First-principles data

compound & symmetry & case & theory & remark & result & experimental value \\
\hline
LaMnBiO & P4/nmm & at 4 GPa & GGA-PBEsol & - & net magnetic moment μ 0.00 μB/atom & - \\
GeSi2N4 & Imma & - & SevenNet-0 (machine-learned potential) & - & V/N 9.0 Å³/atom & - \\
In2O2BrI & P4mm & - & PBE+D3(BJ) & - & formation energy per atom -1.13 eV/atom & - \\
TiNbCu4Al2 & P4/mmm & - & PET-OMat-S (machine-learned potential) & - & V/N 13.9 Å³/atom & - \\
AlIn6P5As2 & R3m & - & GFN1-xTB (tight binding) & - & K0 63 GPa & - \\
GeSSe & - & sheet & MS2 & doubtful & conduction band minimum below the vacuum level 5.82 eV & - \\
ScY2Al3N6 & P3m1 & - & vdW-DF-C09 & - & orientationally averaged effective hole mass (harmonic average) 3.103 m_0 & - \\
BaCaZr2O6 & Imm2 & - & r²SCAN+D3(BJ) & - & formation energy per atom -3.60 eV/atom & - \\
GaInS2 & R3m & - & PET-OMAD-S+D3(BJ) (machine-learned potential) & - & formation energy per atom -0.63 eV/atom & - \\
NiKNaF4 & I4mm & biaxially strained by +2.4% in the (001) plane & LDA+U & - & maximum local spin moment 1.759 μ_B & - \\
GaInSc2O6 & P1 & P1 site ordering, fraction of unlike pairs = 50% & GGA-PBE & - & V/N 12.4 Å³/atom & - \\
WAs & I4_1md & - & LDA & - & density of states within about 0.2 eV of the Fermi energy 0.650 states/eV per atom; average Fermi velocity 3.974 10⁵ m/s & - \\
Ta2Nb3P5 & R-3m & - & r²SCAN & - & density 8.111 g cm⁻³; avg. NN distance rNN 2.495 Å; lattice constant a 3.585 Å; unit-cell parameter c 43.89 Å; average distance from the P site to its 6 nearest neighbors 2.537 Å & - \\
willemite-II silicon nitride & - & uniaxially strained by +1.5% along [111] & GLLB-SC & doubtful: the k-points may have missed a band edge, or a crossing of bands & average electron effective mass 0.78 m_0 & Si3N4 (amorphous): electron mass = 0.5 m_e (film, approximate value) \\
Pb5SSe4 & Immm & uniaxially strained by +3.6% along [001] & r²SCAN & - & calculated smallest valence-to-conduction band gap at the same k-point 0.641 eV & - \\
NbTa3C4 & R-3m & biaxially strained by +3% in the (0001) plane & PET-MAD-S 1.6 (machine-learned potential) & - & V/N 11.5 Å³/atom & - \\